compound & symmetry & system & theory & remark & result \\
\hline
Ba2Fe3CuGa10 & Cm & - & PET-OMat-S (machine-learned potential) & - & heat of formation -0.20 eV atom⁻¹ \\
ordered Mg₀.₅Zn₀.₅O & Pmc2₁ & neutral interstitial zinc, pure-element reservoirs, 32-atom supercell & DFT-HSE06 & doubtful: it includes the strain energy of another functional's geometry & E_form 4.83 eV \\
CoPdGe₂Si₂(112̄0) & R3m & slab thickness = 5.9 Å & r2SCAN+rVV10 & - & density of states within about 0.2 eV of the Fermi energy 0.501 states/eV per atom \\
Zr₅Ge₃ & Fmmm & neutral zirconium vacancy (site 1 of 3), in the germanium-rich limit, using a cell of 32 atoms & DFT-HSE06 & doubtful: it includes the strain energy of another functional's geometry & E_form 1.03 eV \\
Cs₂WBr₆ & Fm3̄m & - & HSE03 & - & calculated energy gap 0.00 eV \\
CaRh₆Ge₃Sb & P6̄m2 & - & DFT-HSE06 & - & density of states within about 0.4 eV of the Fermi energy 0.272 states/eV per atom \\
Mg₃CdSn₂O₆ & Pm & neutral oxygen vacancy (site 4 of 6), 24 atoms/cell & r2SCAN+D3(BJ) & - & total spin magnetic moment of the cell 0.000 Bohr magnetons; maximum atom-resolved spin moment 0.000 Bohr magnetons \\
V₄GaC₃ & P6₃/mmc & substitutional boron impurity at the carbon site (site 1 of 2), 16.7% B-doped & DFT-HSE06 & - & density of states within about 0.4 eV of the Fermi energy 0.286 states/eV per atom \\
CsRbK₂Cl₄ & P2/m & neutral cesium vacancy, pure-element reservoirs, 32-atom supercell & PET-OMat-S (machine-learned potential) & - & E_form 3.17 eV \\
BeOsSi & I4mm & - & DFT-r2SCAN & - & volume per atom 11.3 Å³/atom \\
MgLaNO(100) & Pca2₁ & slab thickness = 11.4 Å & AM05 & - & VBM depth below vacuum 3.23 eV \\
InAl₂N₃(010) & Imm2 & slab thickness = 14.6 Å & DFT-r2SCAN & - & VBM depth below vacuum 5.92 eV \\
PdNiAuIn & Pmmm & - & DFT-r2SCAN & - & unit-cell edge length a 3.782 Å; b-axis length 4.013 Å; cell length c 4.101 Å \\
ordered W₁.₅Mo₁.₅Al(101̄0) & R32 & slab thickness = 10.1 Å & DFT (LDA) & - & density of states within about 0.2 eV of the Fermi energy 0.799 states/eV per atom \\
ScHf₄Rh₅(110) & P4/mmm & slab thickness = 4.6 Å & DFT-HSE06 & doubtful: it includes the strain energy of another functional's geometry & surface energy per unit area 1.52 J m-2 \\
MgYRh & P31m & substitutional hafnium impurity at the yttrium site, 1 in every 9 substituted & DFT-r2SCAN & - & unit-cell edge length a 7.280 Å; cell length c 3.989 Å; ⟨d⟩ from the doped site to its 11 NNs 3.029 Å; ΔV_atom/V_atom -1.307 % \\
VPtS₄ & C2/m & nanosheet, layer count 1 & rVV10 & - & heat of formation -0.59 eV atom⁻¹ \\
Sr₂CaO₃(101̄0) & P3̄m1 & slab thickness = 6.1 Å & optB86b-vdW & - & calculated Eg (direct) 1.418 eV \\
MgTiO₃(100) & P1̄ & slab thickness = 10.0 Å & DFT-r2SCAN & - & electron affinity (EA) 1.82 eV \\
Ba2YS3 & - & (10-10) film, about 14 Å thick (on the ordered crystal's own axes), with Pb for the outermost Ba & BLYP & - & work function φ 3.32 eV \\
Eu₂Zn₃In & Cm & - & DFT-PBEsol & - & magnetic moment per atom 2.36 Bohr magnetons per atom \\
A15 Ta₃Au & Pm3̄n & substitutional lead impurity at the tantalum site, 1 in every 24 substituted & DFT-r2SCAN & - & unit-cell edge length a 5.235 Å; ⟨d⟩ from the doped site to its 14 NNs 3.095 Å; ΔV_atom/V_atom 1.114 % \\
TiSTe & P2/m & Se substituting for Te, 1 in 8 & HSE06+D3(BJ) & - & density of states within about 0.4 eV of the Fermi energy 0.205 states/eV per atom \\
TiPd(110) & P4/mmm & slab thickness = 21.7 Å & HISS & - & density of states within about 0.2 eV of the Fermi energy 0.741 states/eV per atom \\